Simulation summary

Q: What does HSE06 give for Zn-site Tc in zincite (ZnO) (charge +3, spin 1, about C3v symmetry, nucleus: Zn with 4 O at 1.95 to 2.09 Å, 3.45 Å from the atom with the most spin, mean of 3 alike) (remark: the isotropic part lacks core polarization)?
A: The ⁶⁷Zn isotropic hyperfine interaction A$_{iso}$ is 2.86 MHz and the ⁶⁷Zn anisotropic hyperfine constant b (A∥ = a + 2b) is 0.39 MHz.